1. tetragonal ZnRu₂Ta in P4/mmm: r2SCAN meta-GGA formation energy -0.41 eV/atom
2. triclinic YKGe₂Cl₈ in P1̄: r²SCAN+rVV10 formation energy -1.73 eV/atom
3. tetragonal Au₂Ba₅Sb in I4/mcm: r2SCAN meta-GGA formation energy -0.80 eV/atom
4. tetragonal GaNbTi₂ in P4/mmm: r2SCAN meta-GGA formation energy -0.32 eV/atom
5. tetragonal ZnCuY₄ in P4/mmm: r2SCAN meta-GGA formation energy -0.17 eV/atom
6. La2Pt3GaSi4 in P-4m2: r2SCAN meta-GGA formation energy -1.07 eV/atom
7. LaCeO2I2 in P4mm: r²SCAN+rVV10 formation energy -3.05 eV/atom
8. orthorhombic In₄Ni₂Tm₅ in Pbam: r2SCAN meta-GGA formation energy -0.62 eV/atom
9. tetragonal ordered Hf₀.₅Ti₀.₅In in P4/mmm: r2SCAN meta-GGA formation energy -0.25 eV/atom
10. cubic MoWVTa in F4̄3m: r2SCAN meta-GGA formation energy -0.07 eV/atom
11. monoclinic CrRbP₂O₇ in P2₁/c: r²SCAN+U formation energy -2.56 eV/atom
12. rhombohedral PbBaNa₂Br₆ in R3: r²SCAN+rVV10 formation energy -1.75 eV/atom